Computed values

PET-OMat-S (machine-learned potential) run on Al₂InGaN₃As (Amm2) finished: formation energy referenced to the Amm2 phases of In₃GaN₃As and Al₃GaN₃As = -66.09 meV atom⁻¹